Calculated properties

trigonal InGa5N4 [P3m1] / r2SCAN / density: 6.40 g/cm³ / energy above competing phases: 27 meV/atom / cohesive energy: 4.07 eV/atom / states at Fermi level: 0.08 per eV per atom
orthorhombic YAu3O6 [Pmmn] / r²SCAN+rVV10 / density: 9.27 g/cm³ / energy above competing phases: -11 meV/atom / cohesive energy: 4.45 eV/atom
tetragonal LaGeP2 [P4/mbm] / r²SCAN+rVV10 / density: 5.49 g/cm³ / energy above competing phases: 351 meV/atom / cohesive energy: 4.46 eV/atom / states at Fermi level: 0.52 per eV per atom
orthorhombic Ni2CrSe3 [Pmmn] / r²SCAN+rVV10 / density: 5.84 g/cm³ / energy above competing phases: 117 meV/atom / cohesive energy: 4.01 eV/atom / states at Fermi level: 0.37 per eV per atom
orthorhombic SrFe5OsO11 [Pnma] / r²SCAN+U / density: 6.15 g/cm³ / energy above competing phases: 23 meV/atom
monoclinic Ni2AuF6 [P21/c] / r²SCAN+U / density: 6.33 g/cm³ / energy above competing phases: 106 meV/atom
rhombohedral YBO3 [R-3c] / r²SCAN+rVV10 / density: 4.16 g/cm³ / energy above competing phases: 41 meV/atom / cohesive energy: 7.23 eV/atom
Mn2NF [P4/nmm] / r2SCAN / density: 5.48 g/cm³ / energy above competing phases: 210 meV/atom / cohesive energy: 4.27 eV/atom / states at Fermi level: 0.21 per eV per atom
Li6Ba3Fe3Al3As8P [Pmmn] / r2SCAN / density: 4.55 g/cm³ / energy above competing phases: 13 meV/atom / cohesive energy: 3.63 eV/atom / states at Fermi level: 0.02 per eV per atom
CuGa2Si2 [P-3m1] / r2SCAN / density: 4.85 g/cm³ / energy above competing phases: 27 meV/atom / cohesive energy: 3.81 eV/atom / states at Fermi level: 0.18 per eV per atom
GeTeS [I212121] / r²SCAN+rVV10 / density: 4.41 g/cm³ / energy above competing phases: 36 meV/atom / cohesive energy: 3.40 eV/atom [measured: GeTeS (α): density 5.1 g/cm³]
monoclinic MgTiNb2 [Pm] / r2SCAN / density: 5.69 g/cm³ / energy above competing phases: 23 meV/atom / cohesive energy: 4.79 eV/atom / states at Fermi level: 1.01 per eV per atom
cristobalite-type GeO2 [P41212] / r2SCAN / density: 3.94 g/cm³ / energy above competing phases: 72 meV/atom / cohesive energy: 4.93 eV/atom [measured: GeO2 (rutile, P42/mnm): cohesive energy 340.9 kcal/mol; GeO2 (α, tetragonal, P42/mnm): density 6.239 g/cm³ (293 K)]
orthorhombic FeRu2S6 [Pca21], no spin / r²SCAN+rVV10 / density: 5.83 g/cm³ / cohesive energy: 4.75 eV/atom
La2WO5 [P42/m] / r2SCAN / density: 7.36 g/cm³ / energy above competing phases: 124 meV/atom / cohesive energy: 6.86 eV/atom
trigonal Mn3InGaAs4 [P3m1] / r²SCAN+rVV10 / density: 6.14 g/cm³ / energy above competing phases: 44 meV/atom / cohesive energy: 3.51 eV/atom / states at Fermi level: 0.31 per eV per atom
tetragonal TiTa2Fe2GeC3 [P4/mmm] / r2SCAN / density: 10.17 g/cm³ / cohesive energy: 6.81 eV/atom / states at Fermi level: 0.356 per eV per atom
triclinic BeGeW2Te6 [P1] / r²SCAN+rVV10 / density: 7.72 g/cm³ / energy above competing phases: 57 meV/atom / cohesive energy: 4.09 eV/atom / states at Fermi level: 0.16 per eV per atom
rhombohedral AlMo3O6 [R-3] / r²SCAN+U / density: 6.18 g/cm³ / energy above competing phases: 29 meV/atom
monoclinic TaOI2Cl [C2/m] / r²SCAN+rVV10 / density: 5.60 g/cm³ / energy above competing phases: 9 meV/atom / cohesive energy: 4.61 eV/atom
YCo3Si [P4/nmm] / r2SCAN / density: 6.47 g/cm³ / energy above competing phases: 46 meV/atom / cohesive energy: 4.98 eV/atom / states at Fermi level: 0.59 per eV per atom
orthorhombic Mg2In5Sb7 [Imm2] / r²SCAN+rVV10 / density: 5.10 g/cm³ / energy above competing phases: 101 meV/atom / cohesive energy: 2.75 eV/atom / states at Fermi level: 0.40 per eV per atom
cubic LaCrGa3 [Pm-3m] / SCAN / density: 6.50 g/cm³ / states at Fermi level: 0.39 per eV per atom
monoclinic Pd2AuGaO5 [C2/m] / r2SCAN / density: 8.82 g/cm³ / energy above competing phases: 36 meV/atom / cohesive energy: 4.05 eV/atom / states at Fermi level: 0.24 per eV per atom
tetragonal LiMnFeIrPt2 [P4/mmm] / r2SCAN / density: 13.98 g/cm³ / energy above competing phases: 209 meV/atom / cohesive energy: 4.98 eV/atom / states at Fermi level: 0.38 per eV per atom
orthorhombic BeGa2GeN4 [Pmn21] / r2SCAN / density: 5.60 g/cm³ / energy above competing phases: 19 meV/atom / cohesive energy: 4.75 eV/atom
V3O7 [I4/mmm] / r2SCAN / density: 3.80 g/cm³ / energy above competing phases: 3 meV/atom / cohesive energy: 5.92 eV/atom / states at Fermi level: 0.11 per eV per atom [measured: V3O7 (C2/c): density 3.46 g/cm³ (single crystal, macroscopic density)]
trigonal In2RuO5 [P-3c1] / r2SCAN / density: 7.36 g/cm³ / energy above competing phases: 109 meV/atom / cohesive energy: 4.66 eV/atom / states at Fermi level: 0.08 per eV per atom
monoclinic NiZn2Al [P2/m] / r2SCAN / density: 6.87 g/cm³ / energy above competing phases: 54 meV/atom / cohesive energy: 3.10 eV/atom / states at Fermi level: 0.32 per eV per atom
monoclinic Mg5CrAs4 [C2/m] / r²SCAN+rVV10 / density: 3.75 g/cm³ / energy above competing phases: 89 meV/atom / cohesive energy: 3.12 eV/atom
NiRhSe4 [P2/m] / r2SCAN / density: 7.01 g/cm³ / cohesive energy: 3.75 eV/atom / states at Fermi level: 0.487 per eV per atom
orthorhombic Ba2PdO3 [Immm] / r2SCAN / density: 6.78 g/cm³ / energy above competing phases: -59 meV/atom / cohesive energy: 4.97 eV/atom